At the MACE-MPA-0 (machine-learned potential) level, TaRuCu2Pt2 in Imm2, No. 44 (remark: doubtful: the cell and its end members may not have kept one structure) shows an energy of mixing from TaRuCu4 and TaRuPt4 in the F-43m structure of -101.7 meV/atom.